We ran r2SCAN ΔSCF on an In atom (with a share of the trapped electrons; neighbours O at 2.07, 2.18 and 2.38 Å; nearest metal Ga at 2.81 Å; 4.03 Å from the defect) at an O vacancy holding one H (charge -1; as H on metal; the missing O was bonded to 3 In and 1 Zn; nearest metals In at 2.1 Å, Zn at 2.3 Å, In at 2.5 Å, In at 2.8 Å and Ga at 3.0 Å) in amorphous InGaZnO$_{4}$ (remark: not checked against measurements; a learned potential made the glass; it may ionize in a larger cell; metals trap two of the electrons, and in HSE06 such forms are almost never as stable as charge +1; includes a lasting rearrangement of the glass; without the cell's charged background, about 0.2 eV higher per unit of positive charge) and found that its In 3d binding energy relative to the average for indium in the defect-free film is -0.48 eV.

When an In atom (bonded to 2 O at 2.07 to 2.10 Å and 2 P at 2.52 to 2.54 Å; 0.7 Å into the InP from the interface) in a stack of Al$_{2}$O$_{3}$ on InP(001) with In termination is calculated with HSE06 ΔSCF (remark: atoms' shifts narrowly missed their lab check; one small model of the interface), the In 3d chemical shift from the average binding energy in the bulk-like region of the InP is 0.11 eV.

When an In atom (neighbours O at 2.09, 2.09, 2.10, 2.13 and 2.15 Å; nearest metal Ga at 3.20 Å; 2.33 Å from the defect) at an O vacancy (charge +2; the missing O was bonded to 3 In and 1 Ga; nearest metals Ga at 2.0 Å, In at 2.3 Å, In at 2.5 Å, In at 2.7 Å and In at 3.3 Å) in amorphous oxide of In and Ga in the atomic ratio 1:1 is calculated with HSE06 ΔSCF on r2SCAN geometries (remark: not checked against measurements; a learned potential made the glass; without the cell's charged background, about 0.2 eV higher per unit of positive charge), the In 3d binding energy relative to the average for indium in the defect-free film is -0.01 eV.

We ran LAK ΔSCF on r2SCAN geometries on an In atom (with a share of the trapped electrons; neighbours O at 2.14, 2.15, 2.20 and 2.34 Å; nearest metal Ga at 2.69 Å; 1.87 Å from the defect) at an O vacancy holding one H (charge -1; as H on metal; the missing O was bonded to 1 In, 1 Ga and 2 Zn; nearest metals Ga at 1.5 Å, In at 1.9 Å, Zn at 2.2 Å, In at 3.0 Å and In at 3.6 Å) in amorphous In-Ga-Zn oxide (In:Ga:Zn = 2:1:2) (remark: not checked against measurements; a learned potential made the glass; metals trap two of the electrons, and in HSE06 such forms are almost never as stable as charge +1; without the cell's charged background, about 0.2 eV higher per unit of positive charge) and found that its In 3d binding energy relative to the average for indium in the defect-free film is -0.23 eV.

When an In atom (neighbours O at 2.11, 2.15, 2.17, 2.23 and 2.25 Å; H at 1.93 Å; nearest metal In at 3.09 Å; 1.93 Å from the defect) at an O vacancy holding one H (charge +1; as H on metal; the missing O was bonded to 2 In and 2 Ga; nearest metals Ga at 2.1 Å, In at 2.2 Å, In at 2.2 Å, Ga at 2.4 Å and In at 3.5 Å) in non-crystalline In–Ga–Zn oxide with [In]:[Ga]:[Zn] = 3:2:1 is calculated with LAK ΔSCF on r2SCAN geometries (remark: not checked against measurements; a learned potential made the glass; without the cell's charged background, about 0.2 eV higher per unit of positive charge), the In 3d binding energy relative to the average for indium in the defect-free film is 0.02 eV.

We ran LAK ΔSCF on r2SCAN geometries on an In atom (neighbours O at 2.13, 2.18, 2.19, 2.21 and 2.34 Å; H at 2.01 Å; nearest metal Zn at 3.12 Å; 2.01 Å from the defect) at an O vacancy holding two H (charge 0; as two H on metals; the missing O was bonded to 3 In; nearest metals In at 2.0 Å, In at 2.4 Å, In at 2.5 Å, In at 2.6 Å and In at 3.1 Å) in non-crystalline In–Ga–Zn oxide with [In]:[Ga]:[Zn] = 5:1:6 (remark: not checked against measurements; a learned potential made the glass; includes a lasting rearrangement of the glass) and found that its In 3d binding energy relative to the average for indium in the defect-free film is -0.17 eV.

We ran LAK ΔSCF on r2SCAN geometries on an In atom (with a share of the trapped electrons; neighbours O at 2.08, 2.22, 2.28 and 2.59 Å; nearest metal In at 2.84 Å; 2.0 Å from the defect) at an O vacancy (charge 0; the missing O was bonded to 3 In and 1 Ga; nearest metals In at 2.0 Å, In at 2.1 Å, In at 2.3 Å, Ga at 2.6 Å and In at 3.5 Å) in non-crystalline In–Ga–Zn oxide with [In]:[Ga]:[Zn] = 5:1:3 (remark: not checked against measurements; a learned potential made the glass; it may ionize in a larger cell) and found that its In 3d binding energy relative to the average for indium in the defect-free film is -0.40 eV.

When a complex of substitutional In and H at an interstitial site in silicon (charge 0, atom: In with 1 H at 1.88 Å and 3 Si at 2.48 to 2.51 Å, part of the defect) is calculated with HSE06 ΔSCF on r2SCAN geometries (remark: such values missed their lab check, which had only other elements; one k-point can split like atoms by about 0.3 eV), the In 3d binding energy minus that of indium substituting for silicon in charge state -1 is 0.99 eV.

When Ge incorporated on the In sublattice in c-indium oxide (charge +1, on the In site with 6 O at 2.18 Å, atom: In with 6 O at 2.11 to 2.29 Å, 3.3 Å from the defect) is calculated with PBEsol ΔSCF on r2SCAN geometries (remark: such values missed their lab check, which had only other elements), the In 3d BE shift referenced to the same crystallographic site in the pristine host is 0.41 eV and the In 3d core-level binding energy shift relative to the average over In sites in the perfect crystal is 0.42 eV.

When an In atom (bonded to 3 As at 2.67 to 2.72 Å and 1 In at 3.08 Å; 2.2 Å from the defect's centre; 6.1 Å into the In0.5Ga0.5As from the interface) at an As vacancy (charge +1; 4.8 Å into the In0.5Ga0.5As from the interface) in a stack of Al2O3 on cation-terminated In0.5Ga0.5As(001) is calculated with r2SCAN ΔSCF on HSE06 geometries (remark: atoms' shifts narrowly missed their lab check; one small model of the interface; the alloy is an ordered stand-in), the In 3d core-level shift (CLS) from the mean binding energy inside the In$_{0.5}$Ga$_{0.5}$As in the absence of the defect is 0.18 eV.

When an In atom (with a share of the trapped electrons; neighbours O at 2.11, 2.18, 2.21 and 2.38 Å; nearest metal Ga at 2.76 Å; 3.03 Å from the defect) at interstitial H (charge -1; as a hydroxyl; nearest metals Zn at 2.7 Å, Ga at 2.7 Å, Zn at 2.7 Å, In at 2.8 Å and In at 3.0 Å) in amorphous In-Ga-Zn oxide (In:Ga:Zn = 4:2:3) is calculated with r2SCAN ΔSCF (remark: not checked against measurements; a learned potential made the glass; metals trap two of the electrons, and in HSE06 such forms are almost never as stable as charge +1; includes a lasting rearrangement of the glass; without the cell's charged background, about 0.2 eV higher per unit of positive charge), the In 3d binding energy relative to the average for indium in the defect-free film is -0.11 eV.

When a random atom in non-crystalline In–Ga–Zn oxide with [In]:[Ga]:[Zn] = 2:1:3 (undefected) is calculated with r2SCAN ΔSCF (remark: not checked against measurements; a learned potential made the glass), the In 3d core-level binding energy shift relative to the In average in the defect-free film (maximum over 4 sites) is 0.31 eV, the In 3d ΔBE spread (1σ over 4 sites) is 0.25 eV, the average O 1s binding energy shift of 16 sites with respect to the O average in the defect-free film is 0.04 eV, the minimum ΔE$_{B}$(O 1s) over 16 sites, referenced to the mean for O in the defect-free film is -1.12 eV, the O 1s core-level binding energy shift relative to the O average in the defect-free film (maximum over 16 sites) is 0.74 eV and the O 1s ΔBE spread (1σ over 16 sites) is 0.46 eV.